First-principles data

In2Ag2Au3Sb3 (C2/m) | DFT-PBEsol | mean first-shell distance at the Sb site: 3.253 Å